Computed values

Formula, Case, Functional, Remark, Energy barrier from the path's initial state [eV], "Overall Ea (max. rise from any state to a later state, incl. desorption) [eV]"
α-cristobalite SiO2(101) with 4.9 single silanols per nm², "reaction O-H* + Ta(NtBu)(NEtMe)3 → O-Ta(NtBu)(NEtMe)2* + HNEtMe (first ligand exchange), 1.63 nm² cell", r²SCAN+rVV10, this method missed its lab check on barriers; no saddle was found; the barrier from the intact adsorbed state is unknown, 0.00, 0.49